* O2PbZn (Pmn21): r²SCAN+rVV10 number of electrons in occupied 2p states per O atom 5.1, oxygen 2p band centre (filled states only, valence band top at zero) -2.65 eV
* AgBa2Pt4Sb3 (P-4m2): r²SCAN number of electrons in occupied 5s states per Sb atom 1.7, occupied Sb 5s band center relative to the Fermi level -9.89 eV, number of electrons in occupied 5p states per Sb atom 3.7, occupied Sb 5p band center relative to the Fermi level -3.66 eV
* Ag2O2Sr (I41/amd): r²SCAN number of electrons in occupied 4d states per Ag atom 9.7, silver 4d band centre (filled states only, valence band top at zero) -3.47 eV, number of electrons in occupied 2p states per O atom 5.2, oxygen 2p band centre (filled states only, valence band top at zero) -2.76 eV
* AlCu9Ga2 (P4/mmm): r²SCAN number of electrons in occupied 3d states per Cu atom 9.7, occupied Cu 3d band center relative to the Fermi level -3.47 eV, number of electrons in occupied 4s states per Ga atom 1.4, occupied Ga 4s band center relative to the Fermi level -7.21 eV, number of electrons in occupied 4p states per Ga atom 2.8, occupied Ga 4p band center relative to the Fermi level -4.11 eV
* C6H7O3F (P1): r²SCAN+rVV10 number of electrons in occupied 2p states per F atom 5.3, fluorine 2p band centre (filled states only, valence band top at zero) -5.04 eV
* Ag2CaI6Sr (R-3): r²SCAN+rVV10 number of electrons in occupied 4d states per Ag atom 9.9, silver 4d band centre (filled states only, valence band top at zero) -2.39 eV, number of electrons in occupied 5p states per I atom 5.7, iodine 5p band centre (filled states only, valence band top at zero) -1.50 eV
* Al2Au2Ca (P4/nmm): r²SCAN number of electrons in occupied 5d states per Au atom 9.6, occupied Au 5d band center relative to the Fermi level -5.49 eV, number of electrons in occupied 3p states per Al atom 2.6, occupied Al 3p band center relative to the Fermi level -3.19 eV
* CeN4Sr2Th (P2/m): r²SCAN number of electrons in occupied 5d states per Ce atom 1.8, cerium 5d band centre (filled states only, valence band top at zero) -1.85 eV, number of electrons in occupied 4f states per Ce atom 0.9, cerium 4f band centre (filled states only, valence band top at zero) -0.88 eV, number of electrons in occupied 6d states per Th atom 1.8, thorium 6d band centre (filled states only, valence band top at zero) -1.91 eV
* GaPt4TiZn2 (P4/mmm): r²SCAN number of electrons in occupied 4s states per Ga atom 1.2, occupied Ga 4s band center relative to the Fermi level -7.99 eV, number of electrons in occupied 4p states per Ga atom 2.6, occupied Ga 4p band center relative to the Fermi level -4.92 eV
* Ba2IrLuO6 (Fm-3m): r²SCAN number of electrons in occupied 5p states per Ba atom 5.9, occupied Ba 5p band center relative to the Fermi level -12.10 eV, number of electrons in occupied 5d states per Lu atom 1.4, occupied Lu 5d band center relative to the Fermi level -3.94 eV, number of electrons in occupied 4f states per Lu atom 14, occupied Lu 4f band center relative to the Fermi level -3.13 eV
* NiSnZr4 (P4/mcc): r²SCAN number of electrons in occupied 5p states per Sn atom 3.0, occupied Sn 5p band center relative to the Fermi level -2.85 eV
* CeHg4Pb (P6/mmm): r²SCAN number of electrons in occupied 6s states per Pb atom 1.8, occupied Pb 6s band center relative to the Fermi level -8.59 eV, number of electrons in occupied 6p states per Pb atom 3.0, occupied Pb 6p band center relative to the Fermi level -2.41 eV
* F6SnTi (P2/c): r²SCAN+rVV10 number of electrons in occupied 2p states per F atom 5.5, fluorine 2p band centre (filled states only, valence band top at zero) -3.39 eV
* O4SnZr (I41/a): r²SCAN number of electrons in occupied 4d states per Zr atom 1.7, zirconium 4d band centre (filled states only, valence band top at zero) -2.94 eV, number of electrons in occupied 5s states per Sn atom 0.6, tin 5s band centre (filled states only, valence band top at zero) -5.99 eV, number of electrons in occupied 5p states per Sn atom 0.9, tin 5p band centre (filled states only, valence band top at zero) -3.59 eV
* SrPd6Ag6 (Immm): r²SCAN number of electrons in occupied 4d states per Pd atom 9.5, occupied Pd 4d band center relative to the Fermi level -2.34 eV, number of electrons in occupied 4d states per Ag atom 9.9, occupied Ag 4d band center relative to the Fermi level -4.45 eV
* CaS4Ti2 (P-1): r²SCAN number of electrons in occupied 3d states per Ti atom 2.7, occupied Ti 3d band center relative to the Fermi level -3.05 eV, number of electrons in occupied 3p states per S atom 4.9, occupied S 3p band center relative to the Fermi level -3.98 eV
* Co2GaMg3 (Fd-3m): r²SCAN number of electrons in occupied 3d states per Co atom 8.0, occupied Co 3d band center relative to the Fermi level -1.94 eV, number of electrons in occupied 4s states per Ga atom 1.4, occupied Ga 4s band center relative to the Fermi level -7.12 eV, number of electrons in occupied 4p states per Ga atom 3.1, occupied Ga 4p band center relative to the Fermi level -3.47 eV
* ClO8Pb2Se2V (P21): r²SCAN number of electrons in occupied 6s states per Pb atom 1.9, lead 6s band centre (filled states only, valence band top at zero) -5.35 eV, number of electrons in occupied 6p states per Pb atom 0.9, lead 6p band centre (filled states only, valence band top at zero) -2.84 eV, number of electrons in occupied 3d states per V atom 2.9, vanadium 3d band centre (filled states only, valence band top at zero) -3.72 eV
* CoRu2Sc3Sn3 (P-62m): r²SCAN number of electrons in occupied 5s states per Sn atom 1.4, occupied Sn 5s band center relative to the Fermi level -7.91 eV, number of electrons in occupied 5p states per Sn atom 2.9, occupied Sn 5p band center relative to the Fermi level -3.15 eV
* HoCuSb2 (P4/nmm): r²SCAN number of electrons in occupied 5p states per Sb atom 3.6, occupied Sb 5p band center relative to the Fermi level -3.31 eV
* Nb4W5 (I4/mmm): r²SCAN number of electrons in occupied 4d states per Nb atom 4.3, occupied Nb 4d band center relative to the Fermi level -2.02 eV, number of electrons in occupied 5d states per W atom 4.9, occupied W 5d band center relative to the Fermi level -2.38 eV
* PtRhSb6 (C2/m): r²SCAN+rVV10 number of electrons in occupied 5p states per Sb atom 3.2, occupied Sb 5p band center relative to the Fermi level -3.94 eV
* Ta2Te (P4/nmm): r²SCAN+rVV10 number of electrons in occupied 5d states per Ta atom 4.1, occupied Ta 5d band center relative to the Fermi level -2.44 eV, number of electrons in occupied 5s states per Te atom 1.8, occupied Te 5s band center relative to the Fermi level -12.31 eV, number of electrons in occupied 5p states per Te atom 4.2, occupied Te 5p band center relative to the Fermi level -4.23 eV
* GdRh5 (P6/mmm): r²SCAN number of electrons in occupied 5d states per Gd atom 1.9, occupied Gd 5d band center relative to the Fermi level -2.49 eV, number of electrons in occupied 4f states per Gd atom 7.1, occupied Gd 4f band center relative to the Fermi level -4.82 eV, number of electrons in occupied 4d states per Rh atom 8.2, occupied Rh 4d band center relative to the Fermi level -2.58 eV